Calculated properties

1. Ca5Mg in P-62m: mBEEF formation enthalpy 0.04 eV per atom
2. Hf4CN3 in P4/mmm: HISS D(E) averaged from about 0.2 eV below to about 0.2 eV above E_F 0.217 states/eV per atom
3. zinc metagermanate in C2/c: GW (G0W0@r2SCAN) theoretical VBM–CBM gap 4.38 eV
4. GeCu2O4 in C2/c, -1.2% [100] uniaxial strain: r2SCAN min. optical phonon freq. at Γ (imag. as negative) 106.9 cm⁻¹
5. ordered TaTe1.5Se0.5 in P-3m1: r2SCAN D(E) averaged from about 0.4 eV below to about 0.4 eV above E_F 0.510 states/eV per atom
6. MnHfO3 in R-3: SCAN net magnetization 0.00 μ_B/atom
7. LuNi4Au in F-43m, keeping the HfNi4Au lattice: r2SCAN (remark: without LO-TO splitting) ω_max(Γ) 363 cm⁻¹
8. TiRu7 in Fm-3m: HSEsol (remark: doubtful) D(E) averaged from about 0.2 eV below to about 0.2 eV above E_F 0.960 states/eV per atom
9. CaIrO3-type magnesium metagermanate: r2SCAN min. optical phonon freq. at Γ (imag. as negative) 127.9 cm⁻¹
10. Mg4IrPdIn2 in P-6m2, keeping the Mg4IrNiIn2 lattice: r2SCAN theoretical VBM–CBM gap 0.00 eV
11. TaTi3Ge2 in I4mm: PET-OMAD-S (machine-learned potential) min. optical phonon freq. at Γ (imag. as negative) 100.7 cm⁻¹
12. MgHg2Pb2S5 in Imm2: PET-OMAD-S (machine-learned potential) formation enthalpy -0.47 eV per atom
13. aluminum orthovanadate in F-43m: PBEsol average volume per atom 21.1 A^3/atom
14. chalcopyrite CdSnAs2 in I-42d, -0.8% biaxial strain in the (110) plane: MACE-MPA-0+D3(BJ) (machine-learned potential) min. optical phonon freq. at Γ (imag. as negative) 22.55 cm⁻¹
15. BaSnZr2O6 in Imm2: SevenNet-l3i5+D3(BJ) (machine-learned potential) average volume per atom 15.0 A^3/atom
16. MnIn in P6/mmm: r2SCAN net magnetization 1.83 μ_B/atom